Simulation summary

According to PBEsol, the (101̄0) face of cinnabar-type HgSe (9.8 Å film) has a theoretical Eg^dir of 1.095 eV. As measured, bulk HgSe (F-43m) has a band gap of 0.0 eV (zero-gap material).
According to rev-vdW-DF2, a neutral Mo-on-Se antisite (next to 3 Ta) in TaMoSe4 (P-6m2) (24-atom cell) has an average outward displacement of the defect's nearest neighbors of -0.093 Å and a largest displacement of a host atom of 0.277 Å.